Computed values

* hcp Ru (P6₃/mmc, #194), applied [0001]–[11̄00] shear of +2.25%: RPBE DOS within ~0.2 eV of EF 0.849 states/eV per atom, average electron speed at the Fermi level 6.539 10⁵ m/s, strain energy 3.866 meV atom⁻¹, τ_shear 3.960 GPa